amorphous VSi2, melt-quenched, begun with parallel moments
functional: LDA on PBEsol geometries
remark: not fully relaxed; a learned potential made the glass
average atomic moment magnitude: 0.00 Bohr magnetons
largest local magnetic moment magnitude: 0.00 Bohr magnetons

structurally amorphous Co50Mo50, melt-and-quench model, FM starting guess for the moments
functional: r2SCAN on PBEsol geometries
remark: this functional tends to overestimate metals' moments; a learned potential made the glass
average atomic moment magnitude: 0.57 Bohr magnetons
largest local magnetic moment magnitude: 1.70 Bohr magnetons